Computed values

When a surface Hf atom (bonded to 4 O, and to C of the adsorbate; 0.8 Å below the adsorbate-free surface's top heavy atom) beside reacted AlEt3 (split into C4H10Al (on Hf and O) and C2H5 (on Hf)) on clean monoclinic HfO2(001) slab (coverage 0.95 per nm²) is calculated with PBEsol ΔSCF on r²SCAN+rVV10 geometries (remark: its lab check passed, but had no case like this; the surface is metastable, as it has a lower form; its calibration, in a metal, may not carry over; other products may be lower; less sure for a transition metal in a compound), the Hf 4f7/2 core ionization energy (relative to the vacuum level of the surface with no adsorbate, calibrated using one experimental peak) is 21.49 eV.